DFT results

crystal & space group & system & method & remark & result \\
\hline
TiSnSe4 & - & Bi substituting for Se (next to 1 Sn and 2 Ti) in a sheet, 12.5% Bi & r2SCAN & - & electronic density of states near the Fermi level (within about 0.4 eV) 0.262 states/eV per atom \\
TiTaNbC3 & Imm2, #44 & - & PBE & - & electronic density of states near the Fermi level (within about 0.4 eV) 0.309 states/eV per atom \\
TiCoNiAl & P4mm, #99 & substitutional tungsten impurity at the titanium site (WTi), 25% W substitution & r2SCAN & - & electronic density of states near the Fermi level (within about 0.4 eV) 0.745 states/eV per atom \\
ordered MoTe1.5Se0.5 & - & two-dimensional crystal & PBEsol & - & electronic density of states near the Fermi level (within about 0.4 eV) 0.281 states/eV per atom; enthalpy of mixing from the two-dimensional end members MoTe2 and MoSe2 of the same structure type -18.99 meV per atom \\
BaPtSb & P-6m2, #187 & - & r2SCAN & doubtful & electronic density of states near the Fermi level (within about 0.4 eV) 0.508 states/eV per atom \\
HfZr4C2N3 & Cm, #8 & - & PBE & - & electronic density of states near the Fermi level (within about 0.4 eV) 0.238 states/eV per atom \\
ordered In0.2Al0.8 & I4/mmm, #139 & neutral boron at an interstitial site (B_i), 25-atom simulation cell & r2SCAN & doubtful: the k-mesh, or the interpolation on it, may be too coarse & electronic density of states near the Fermi level (within about 0.4 eV) 0.393 states/eV per atom \\
Ta3VZr4C4N4 & P3m1, #156 & substitutional bismuth impurity at the tantalum site (Bi_Ta), 1/6 substitution & r2SCAN & - & electronic density of states near the Fermi level (within about 0.4 eV) 0.493 states/eV per atom \\